Computed values

formula & system & theory & remark & ΔE$_B$(Zn 1s, initial state) with respect to the pristine-film Zn average [eV] & ΔE$_B$(Zn 1s, initial state) with respect to the same site in the defect-free cell [eV] \\
\hline
amorphous indium gallium zinc oxide with an atomic ratio of In:Ga:Zn = 5:1:6 & Zn atom (bonded to 4 O; 3.58 Å from the defect) at an O vacancy (charge +2; the missing O was bonded to 1 In, 1 Ga and 2 Zn; nearest metals Zn at 2.0 Å, Ga at 2.1 Å, In at 2.3 Å, Zn at 2.8 Å and Zn at 3.0 Å) & DFT-r2SCAN & not checked against measurements; a learned potential made the glass; without the cell's charged background, about 0.2 eV higher per unit of positive charge; with the core hole its sign may differ & -0.03 & 0.28 \\
low-density non-crystalline InGaZnO$_4$ (mass density 5.53 g/cm³) & Zn atom (neighbours O at 1.98, 2.05, 2.08 and 2.09 Å; H at 1.75 Å; nearest metal Ga at 3.03 Å; 1.75 Å from the defect) at interstitial H (charge -1; as H on metal; nearest metals Zn at 1.8 Å, In at 1.9 Å, Ga at 2.6 Å, Zn at 2.7 Å and Ga at 3.4 Å) & DFT-r2SCAN & not checked against measurements; a learned potential made the glass; usually not the lowest form at this charge; without the cell's charged background, about 0.2 eV higher per unit of positive charge; with the core hole its sign may differ & 0.28 & -0.01 \\
In-Zn-O in the amorphous phase (In:Zn at. ratio 1:1) & Zn atom (neighbours O at 1.91, 1.93 and 2.04 Å; H at 1.70 Å; nearest metal Zn at 2.97 Å; 1.7 Å from the defect) at an O vacancy holding two H (charge +2; as one H on metal and a hydroxyl; the missing O was bonded to 3 In and 1 Zn; nearest metals Zn at 1.9 Å, In at 2.2 Å, In at 2.2 Å, In at 2.7 Å and Zn at 3.3 Å) & DFT-r2SCAN & not checked against measurements; a learned potential made the glass; the structure isn't a minimum in HSE06; without the cell's charged background, about 0.2 eV higher per unit of positive charge; with the core hole its sign may differ & 0.88 & 0.94 \\
amorphous Ga-Zn oxide (Ga:Zn = 2:1) & Zn atom (bonded to 4 O; 3.11 Å from the defect) at an O vacancy holding two H (charge 0; as two H on metals; the missing O was bonded to 3 Ga; nearest metals Ga at 1.9 Å, Ga at 2.0 Å, Ga at 2.4 Å, Ga at 3.3 Å and Ga at 3.4 Å) & DFT-r2SCAN & not checked against measurements; a learned potential made the glass; with the core hole its sign may differ & 0.36 & -0.05 \\
amorphous In-Ga-Zn oxide (In:Ga:Zn = 3:1:2) & Zn atom (bonded to 4 O; 3.75 Å from the defect) at an O vacancy (charge 0; the missing O was bonded to 2 In, 1 Ga and 1 Zn; nearest metals Ga at 1.5 Å, In at 1.9 Å, Zn at 2.0 Å, In at 2.6 Å and Ga at 3.0 Å) & DFT-r2SCAN & not checked against measurements; a learned potential made the glass; with the core hole its sign may differ & -0.13 & -0.05 \\
In-Zn-O in the amorphous phase (In:Zn at. ratio 1:3) & Zn atom (bonded to 4 O; 3.93 Å from the defect) at an O vacancy holding one H (charge -1; as H on metal; the missing O was bonded to 1 In and 3 Zn; nearest metals In at 1.4 Å, Zn at 1.8 Å, Zn at 2.1 Å, Zn at 2.7 Å and Zn at 3.3 Å) & DFT-r2SCAN & not checked against measurements; a learned potential made the glass; it may ionize in a larger cell; metals trap two of the electrons, and in HSE06 such forms are almost never as stable as charge +1; without the cell's charged background, about 0.2 eV higher per unit of positive charge; with the core hole its sign may differ & 0.06 & -0.11 \\
amorphous indium gallium zinc oxide with an atomic ratio of In:Ga:Zn = 1:1:2 & Zn atom (bonded to 4 O; 3.37 Å from the defect) at an O vacancy holding two H (charge +2; as one H on metal and a hydroxyl; the missing O was bonded to 2 In and 2 Zn; nearest metals Zn at 1.8 Å, In at 2.1 Å, In at 2.4 Å, Zn at 3.0 Å and Ga at 3.4 Å) & DFT-r2SCAN & not checked against measurements; a learned potential made the glass; without the cell's charged background, about 0.2 eV higher per unit of positive charge; with the core hole its sign may differ & -0.33 & 0.01 \\
amorphous In-Ga-Zn oxide (In:Ga:Zn = 5:1:3) & Zn atom (bonded to 4 O; 3.56 Å from the defect) at interstitial H (charge +1; as a hydroxyl; nearest metals Ga at 2.4 Å, Zn at 2.5 Å, Zn at 2.6 Å, Zn at 3.1 Å and Ga at 3.2 Å) & DFT-r2SCAN & not checked against measurements; a learned potential made the glass; includes a lasting rearrangement of the glass; without the cell's charged background, about 0.2 eV higher per unit of positive charge; with the core hole its sign may differ & 0.17 & -0.11 \\
amorphous indium gallium zinc oxide with an atomic ratio of In:Ga:Zn = 1:3:6 & Zn atom (with a share of the trapped electrons; neighbours O at 1.94, 1.94 and 2.37 Å; nearest metal Ga at 2.36 Å; 1.82 Å from the defect) at an O vacancy holding one H (charge -1; as H on metal; the missing O was bonded to 2 Ga and 2 Zn; nearest metals Ga at 1.3 Å, Zn at 1.8 Å, Zn at 2.0 Å, Zn at 3.1 Å and Ga at 3.6 Å) & DFT-r2SCAN & not checked against measurements; a learned potential made the glass; metals trap two of the electrons, and in HSE06 such forms are almost never as stable as charge +1; includes a lasting rearrangement of the glass; without the cell's charged background, about 0.2 eV higher per unit of positive charge; with the core hole its sign may differ & 0.92 & 0.56 \\
Ga-Zn-O in the amorphous phase (Ga:Zn at. ratio 1:5) & Zn atom (bonded to 4 O; 2.39 Å from the defect) at interstitial H (charge -1; as a hydroxyl; nearest metals Zn at 2.4 Å, Zn at 2.4 Å, Zn at 2.6 Å, Zn at 2.6 Å and Zn at 2.7 Å) & DFT-r2SCAN & not checked against measurements; a learned potential made the glass; metals trap two of the electrons, and in HSE06 such forms are almost never as stable as charge +1; includes a lasting rearrangement of the glass; without the cell's charged background, about 0.2 eV higher per unit of positive charge; with the core hole its sign may differ & 0.17 & 0.16 \\
In-Zn-O in the amorphous phase (In:Zn at. ratio 1:5) & Zn atom (bonded to 4 O; 3.61 Å from the defect) at interstitial H (charge -1; as H on metal; nearest metals Zn at 1.6 Å, Zn at 1.7 Å, Zn at 2.7 Å, Zn at 2.8 Å and In at 2.8 Å) & DFT-r2SCAN & not checked against measurements; a learned potential made the glass; usually not the lowest form at this charge; without the cell's charged background, about 0.2 eV higher per unit of positive charge; with the core hole its sign may differ & 0.26 & 0.00 \\
amorphous indium gallium zinc oxide with an atomic ratio of In:Ga:Zn = 2:1:3 & Zn atom (bonded to 5 O; 3.02 Å from the defect) at an O vacancy holding one H (charge +1; as H on metal; the missing O was bonded to 1 In and 2 Zn; nearest metals Zn at 2.0 Å, Zn at 2.2 Å, In at 2.5 Å, Zn at 3.0 Å and In at 3.1 Å) & DFT-r2SCAN & not checked against measurements; a learned potential made the glass; without the cell's charged background, about 0.2 eV higher per unit of positive charge; with the core hole its sign may differ & -0.79 & 0.04 \\
amorphous indium gallium zinc oxide with an atomic ratio of In:Ga:Zn = 2:1:1 & Zn atom (bonded to 4 O; 3.22 Å from the defect) at an O vacancy holding two H (charge +2; as one H on metal and a hydroxyl; the missing O was bonded to 2 In and 2 Zn; nearest metals Zn at 1.9 Å, In at 2.2 Å, In at 2.2 Å, Zn at 2.6 Å and Zn at 3.5 Å) & DFT-r2SCAN & not checked against measurements; a learned potential made the glass; without the cell's charged background, about 0.2 eV higher per unit of positive charge; with the core hole its sign may differ & -0.05 & 0.08 \\
amorphous indium gallium zinc oxide with an atomic ratio of In:Ga:Zn = 4:2:3 & Zn atom (bonded to 4 O; 3.92 Å from the defect) at interstitial H (charge -1; as H on metal; nearest metals In at 1.8 Å, In at 2.0 Å, Ga at 2.1 Å, In at 2.6 Å and In at 3.5 Å) & DFT-r2SCAN & not checked against measurements; a learned potential made the glass; usually not the lowest form at this charge; without the cell's charged background, about 0.2 eV higher per unit of positive charge; with the core hole its sign may differ & -0.22 & -0.05 \\
amorphous indium gallium zinc oxide with an atomic ratio of In:Ga:Zn = 2:1:2 & Zn atom (bonded to 3 O and 1 H; to 4 O without the defect; 1.71 Å from the defect) at an O vacancy holding one H (charge +1; as H on metal; the missing O was bonded to 1 In, 1 Ga and 2 Zn; nearest metals Zn at 2.0 Å, Zn at 2.0 Å, Ga at 2.2 Å, In at 2.9 Å and Zn at 3.1 Å) & DFT-r2SCAN & not checked against measurements; a learned potential made the glass; includes a lasting rearrangement of the glass; without the cell's charged background, about 0.2 eV higher per unit of positive charge; with the core hole its sign may differ & 0.66 & 0.63 \\
In-Zn-O in the amorphous phase (In:Zn at. ratio 1:2) & Zn atom (bonded to 4 O; 3.50 Å from the defect) at an O vacancy holding one H (charge +1; as H on metal; the missing O was bonded to 4 In; nearest metals In at 1.9 Å, In at 2.2 Å, In at 2.5 Å, Zn at 2.9 Å and In at 2.9 Å) & DFT-r2SCAN & not checked against measurements; a learned potential made the glass; without the cell's charged background, about 0.2 eV higher per unit of positive charge; with the core hole its sign may differ & -0.08 & 0.05 \\
amorphous indium gallium zinc oxide with an atomic ratio of In:Ga:Zn = 1:1:4 & Zn atom (bonded to 4 O; 3.18 Å from the defect) at interstitial H (charge -1; as H on metal; nearest metals Zn at 1.7 Å, In at 1.9 Å, Zn at 2.5 Å, In at 2.9 Å and Zn at 3.2 Å) & DFT-r2SCAN & not checked against measurements; a learned potential made the glass; usually not the lowest form at this charge; without the cell's charged background, about 0.2 eV higher per unit of positive charge; with the core hole its sign may differ & 0.17 & 0.28 \\
amorphous In-Ga-Zn oxide (In:Ga:Zn = 1:3:2) & Zn atom (bonded to 4 O; 3.50 Å from the defect) (the lower in shift of 2 such) at an O vacancy holding one H (charge -1; as H on metal; the missing O was bonded to 3 Ga; nearest metals Ga at 1.4 Å, In at 2.1 Å, Zn at 2.4 Å, Ga at 3.3 Å and Ga at 3.4 Å) & DFT-r2SCAN & not checked against measurements; a learned potential made the glass; metals trap two of the electrons, and in HSE06 such forms are almost never as stable as charge +1; without the cell's charged background, about 0.2 eV higher per unit of positive charge; with the core hole its sign may differ & -0.29 & -0.04 \\
amorphous In-Ga-Zn oxide (In:Ga:Zn = 1:4:1) & Zn atom (bonded to 4 O and 1 H; to 4 O without the defect; 1.77 Å from the defect) at an O vacancy holding two H (charge 0; as two H on metals; the missing O was bonded to 3 Ga; nearest metals Ga at 1.8 Å, Ga at 2.0 Å, Ga at 2.4 Å, Ga at 2.8 Å and Zn at 3.2 Å) & DFT-r2SCAN & not checked against measurements; a learned potential made the glass; with the core hole its sign may differ & 0.19 & -0.03 \\